Computed values

Crystal; Symmetry; Theory; Formation energy referenced to the P63mc phases of InP and InAs [meV atom⁻¹]
In4As3P; Cm; PBE; 5.106